HfO2:La (Pca2₁, 6.25% cation-site substitution, 1.56% of O sites vacant for charge balance), (001) film at 0% biaxial strain, one quasi-random Hf30La2O63 cell | r2SCAN+rVV10 | average Bader charge of La 2.14 e | average Bader charge of Hf 2.73 e | average Bader charge of O -1.36 e